First-principles data

## the reaction SiI3CH3* → CH3* + SiI3* on Si/Ti-terminated Ti5Si3(0001)
rev-vdW-DF2 results
remark: not checked against measurements; the program warned about an electronic state
reaction energy (each species adsorbed separately): -2.53 eV

## reaction SiH₃N(C(CH₃)(NCH₃))(CH₃)* → SiH₂N(C(CH₃)(NCH₃))(CH₃)* + H* on Sc/Si-terminated ScSi(010) (axes c < a < b)
rev-vdW-DF2 results
remark: not checked against measurements
reaction energy (each species adsorbed separately): -0.17 eV

## surface-fluorinated α-Al₂O₃(0001), 15.3 F nm⁻², ligand transfer F* + Al(CH3)3 → CH3* + AlF(CH3)2, which hands CH3 to a top Al atom (originally bonded to 3 O and 3 F; already with 1 CH3 in place of as many F), 1.37 nm² cell
HSE06-D3(BJ)//r²SCAN+rVV10 results
remark: not checked against measurements; a surface atom is also pulled from its site; other bonds change too
reaction energy (from the separated reactants to the adsorbed products, before desorption): 0.30 eV

## reaction CH2C* → CH2* + C* on Al/Cu-terminated η2-CuAl(001) (axes b < c < a)
optB88-vdW//rev-vdW-DF2 results
remark: not checked against measurements
reaction energy (each species adsorbed separately): 0.19 eV

## reaction Ni(tmeda)Cl* + Al(C2H5)3Cl* → Ni(tmeda)(C2H5)Cl* + Al(C2H5)2Cl* on Al-terminated NiAl(100), tmeda: tetramethylethylenediamine
optB88-vdW//rev-vdW-DF2 results
remark: this method puts whole depositions too far uphill; a bond is so stretched that an adsorbate may be little more than its pieces; a pose with a barely broken bond is lower
reaction energy (each species adsorbed separately): 1.72 eV

## hydrogenated amorphous silicon carbide (a-SiC:H, 42 at.% H, Si₄₀C₄₄H₆₀ cell), reaction Si-C + H2S → Si-SH + H-C of one molecule with one Si-C bond, mean over 3 typical bonds
rev-vdW-DF2 on r²SCAN+rVV10 geometries results
remark: the same calculation in r2SCAN+rVV10 missed its lab check on reaction energies; the glass is a bond-switching model; many such bonds gave no path
reaction energy (from the free gas and the empty glass, negative if favourable): 1.78 eV

## elementary step CH₃CHCHC* + * → CH₂CHCHC* + H* on Pt(111)
r²SCAN+rVV10//rev-vdW-DF2 results
remark: not checked against measurements
reaction energy (each species adsorbed separately): -0.21 eV

## CH₃CH₂CCH* → CH₃CH₂CC* + H* on Co/Si-terminated CoSi₂(110)
optB88-vdW//rev-vdW-DF2 results
remark: not checked against measurements
reaction energy (each species adsorbed separately): 0.94 eV

## *H₂O₂ → *OOH + *H on CO*-precovered Ir(111), 7.8 CO* nm⁻², 1.03 nm² cell
rev-vdW-DF2 results
remark: not checked against measurements; the layer rearranges into a higher form than its reference, and a lower one may exist; an adsorbed state may be short-lived
reaction energy (each species adsorbed separately): 0.11 eV

## amorphous hydrogenated silicon carbonitride (a-SiCN:H) containing 21 at.% hydrogen (Si₄₆N₃₂C₂₆H₂₈ model), reaction Si-N + HCl → Si-Cl + H-N of one molecule with one Si-N bond, mean over 3 typical bonds
r²SCAN on r²SCAN+rVV10 geometries results
remark: the same calculation in r2SCAN+rVV10 missed its lab check on reaction energies; the glass is a bond-switching model; this glass's gap and easiest reactions may be those of defects; many such bonds gave no path; at some sites the attacked bond doesn't fully break
reaction energy (from the free gas and the empty glass, negative if favourable): 1.20 eV

## elementary step *CH₃CHCH₃ → *CH₃CCH₃ + *H on tetragonal-phase MoSi₂(110) with mixed Mo/Si termination
optB88-vdW//rev-vdW-DF2 results
remark: not checked against measurements
reaction energy (each species adsorbed separately): 0.17 eV

## *N₂H₄ → *NH₂NH + *H on PF₃*-precovered Rh(111), 3.0 PF₃* nm⁻², 1.01 nm² cell
optB88-vdW//rev-vdW-DF2 results
remark: not checked against measurements
reaction energy (each species adsorbed separately): -0.19 eV